Simulation summary

Ge₂Te₂SSe (space group Cm, #8) by rVV10 => heat of formation -0.1 eV/atom
TaNb₂Hg₆In₃ (space group Cmmm, #65), using the TaNb₂Au₆In₃ cell parameters by r²SCAN => min. optical phonon freq. at Γ (imag. as negative) 59.93 cm⁻¹
SrBaMgPAs (space group Cmc2₁, #36) by r²SCAN => volume 30 Å3/atom
Ta2NbC2Si (space group I4mm) by r²SCAN+SOC => heat of formation -0.4 eV/atom
InAuSb2 (space group Cmmm) by HSE (remark: doubtful) => avg. Fermi velocity v_F 7.682 10⁵ m/s
AlN (space group P4₂/mnm, #136) by GGA-PBEsol => compression modulus 190 GPa; vs measured: AlN (hexagonal, P63mc): bulk modulus = 207.9 GPa
ScBi2InO6 (space group R3) by GGA-PBEsol => stiffness matrix element C33 130.1 GPa, stiffness matrix element C44 42.81 GPa, Hill-averaged Poisson ratio 0.325, longitudinal acoustic velocity (polycrystalline average) 4.489 km s⁻¹, polycrystalline transverse sound velocity 2.284 km s⁻¹, Debye characteristic temperature from elastic data 316.9 K
ZrTiTe₄ (space group P2/m, #10) by vdW-DF3-opt1 => average DOS within approximately ±0.4 eV of the Fermi level 0.459 states/eV per atom